Simulation summary

* gas-phase reaction GeH2(PH3) → GeH2 + PH3: r2SCAN-D4//PBE0-D3(BJ) (remark: not checked against measurements) bond dissociation enthalpy at 298 K 104.7 kJ/mol
* gas-phase reaction SbCl2(hmds) → SbCl2 + hmds, hmds: bis(trimethylsilyl)amido: ωB97M-V//PBE0-D3(BJ) (remark: not checked against measurements) bond dissociation enthalpy at 298 K 305.8 kJ/mol, reaction Gibbs energy, ΔrG, at T = 298 K and p = 1 bar 240 kJ/mol, reaction Gibbs energy, ΔrG, at T = 500 K and p = 1 bar 195 kJ/mol, reaction Gibbs energy, ΔrG, at T = 700 K and p = 1 bar 151 kJ/mol
* gas-phase reaction HfEt3 → HfEt2 + Et: CCSD(T)//PBE0-D3(BJ) (remark: not checked against measurements) bond dissociation enthalpy at 298 K 263.2 kJ/mol
* gas-phase reaction GeH2(OH2) → GeH2 + H2O: ωB97M(2)//PBE0-D3(BJ) (remark: not checked against measurements) bond dissociation enthalpy at 298 K 50.9 kJ/mol
* gas-phase reaction SiCl(OMe)3 → Si(OMe)3 + Cl: ωB97M-V//PBE0-D3(BJ) bond dissociation enthalpy at 298 K 513.4 kJ/mol, reaction Gibbs energy, ΔrG, at T = 298 K and p = 1 bar 469 kJ/mol, reaction Gibbs energy, ΔrG, at T = 500 K and p = 1 bar 439 kJ/mol, reaction Gibbs energy, ΔrG, at T = 700 K and p = 1 bar 410 kJ/mol
* the gas-phase reaction NbF5(C2H4) → NbF5 + C2H4: CCSD(T)//PBE0-D3(BJ) (remark: not checked against measurements) bond dissociation enthalpy at 298 K 36.7 kJ/mol
* the gas-phase reaction Si(nBu)F3 → SiF3 + nBu: r2SCAN-D4//PBE0-D3(BJ) bond dissociation enthalpy at 298 K 378.5 kJ/mol
* gas-phase reaction AgCp → Ag + Cp: ωB97M(2)//PBE0-D3(BJ) (remark: not checked against measurements) bond dissociation enthalpy at 298 K 153.7 kJ/mol
* the gas-phase reaction Cr(triaz)3 → Cr(triaz)2 + triaz, triaz: 1,3-diisopropyltriazenido: ωB97M-V//PBE0-D3(BJ) (remark: not checked against measurements) bond dissociation enthalpy at 298 K 284.7 kJ/mol, reaction Gibbs energy, ΔrG, at T = 298 K and p = 1 bar 211 kJ/mol, reaction Gibbs energy, ΔrG, at T = 500 K and p = 1 bar 160 kJ/mol, reaction Gibbs energy, ΔrG, at T = 700 K and p = 1 bar 109 kJ/mol
* gas-phase reaction Sb(SiH3)3 → Sb(SiH3)2 + SiH3: r2SCAN-D4//PBE0-D3(BJ) bond dissociation enthalpy at 298 K 233.8 kJ/mol
* the gas-phase reaction Mg(NHtBu)2 → Mg(NHtBu) + NHtBu: ωB97M-V//PBE0-D3(BJ) (remark: not checked against measurements) bond dissociation enthalpy at 298 K 333.6 kJ/mol, reaction Gibbs energy, ΔrG, at T = 298 K and p = 1 bar 279 kJ/mol, reaction Gibbs energy, ΔrG, at T = 500 K and p = 1 bar 238 kJ/mol, reaction Gibbs energy, ΔrG, at T = 700 K and p = 1 bar 198 kJ/mol
* gas-phase reaction AlCl2(NCO) → AlCl2 + NCO: ωB97M(2)//PBE0-D3(BJ) (remark: not checked against measurements) bond dissociation enthalpy at 298 K 503.8 kJ/mol
* gas-phase reaction PdCl2(PMe3)2 → PdCl2(PMe3) + PMe3: PBE0-D3(BJ) (remark: not checked against measurements) bond dissociation enthalpy at 298 K 177.0 kJ/mol, molar reaction entropy Δ_rS_m at 298 K and 1 bar 178 J/(mol K)
* gas-phase reaction ZrCl(NH2)3 → ZrCl(NH2)2 + NH2: PBE0-D3(BJ) (remark: not checked against measurements) bond dissociation enthalpy at 298 K 404.8 kJ/mol, molar reaction entropy Δ_rS_m at 298 K and 1 bar 162 J/(mol K)
* gas-phase reaction W(NtBu)2(NH2)2 → W(NtBu)2(NH2) + NH2: ωB97M(2)//PBE0-D3(BJ) (remark: not checked against measurements) bond dissociation enthalpy at 298 K 401.3 kJ/mol
* gas-phase reaction GeF3(OH) → GeF3 + OH: PBE0-D3(BJ) (remark: not checked against measurements) bond dissociation enthalpy at 298 K 416.6 kJ/mol, molar reaction entropy Δ_rS_m at 298 K and 1 bar 146 J/(mol K)